Calculated properties

## bare monoclinic-phase HfO2 (-111) substrate, surface Hf atom (bonded to 6 O, and to C of the adsorbate; 1.4 Å below the adsorbate-free surface's top heavy atom) beside intact adsorbed Pt(MeCp)Me3, coverage 0.76 per nm²
r2SCAN ΔSCF on r2SCAN+rVV10 geometries results
remark: its lab check passed, but had no case like this; its calibration, in a metal, may not carry over; less sure for a transition metal in a compound
Hf 4f7/2 BE (vs. E_vac of the adsorbate-free surface, one-point calibration to experiment): 21.65 eV